Calculated properties

[Ba(OH)(H2O)7]⁺ in aqueous solution, distorted dodecahedral, singlet; B3LYP-D4/C-PCM with no outer waters; Ba–OH bond length: 2.615 Å; shortest Ba–Ow bond distance: 2.809 Å; longest Ba–O(aqua) distance: 3.037 Å